Simulation summary

monoclinic HfO<sub>2</sub> [P2<sub>1</sub>/c], nitrogen–silicon complex (N<sub>O</sub>–Si<sub>Hf</sub>), in its lowest form at each charge
functional: r²SCAN
remark: not checked against measurements
lowest eigenvalue of the elastic dipole tensor in charge state -1, with the Fermi level at the VBM (positive for lattice expansion): -3.7 eV
intermediate principal double-force moment of the defect (elastic dipole, positive = expansive), charge -1, Fermi level at the top of the valence band: 2.7 eV
P<sub>max</sub>(q = -1, E<sub>F</sub> = E<sub>VBM</sub>), largest eigenvalue of the elastic dipole tensor (positive = expansion): 9.8 eV